First-principles data

r2SCAN gives a cubic GaN crystal with 10^16.5 magnesium atoms per cubic centimeter, grown at 900 °C and anion share 0.8 in a hydrogen ambient of 10^−1 bar and subsequently heat-treated at 800 °C (remark: hydrogen from H2 or its compound with the anion, whichever gives it the lower chemical potential) a position of the Fermi level at room temperature of 0.211 eV and an E_A − E_V of 0.127 eV.
r2SCAN gives cubic GaN with 30% cubic AlN, doped with 10^16.5 cm⁻³ Mg and 10^20.7 cm⁻³ In, grown at 1400 °C with anion share 1 and 10^−1 bar of hydrogen, annealed at 800 °C (remark: hydrogen from H2 or its compound with the anion, whichever gives it the lower chemical potential) a position of the Fermi level at room temperature of 0.229 eV.